- MoC (space group P-6m2), Co migration by the vacancy mechanism, on Mo's site, paired with a vacancy of Mo: RPBE on r2SCAN geometries magnetic moment of Co at the transition state 0.0 μB
- W (space group Pm-3n), Co migration by the vacancy mechanism, on W's site, paired with a vacancy of W: RPBE on r2SCAN geometries local magnetic moment on Co in the most stable configuration 0.65 μB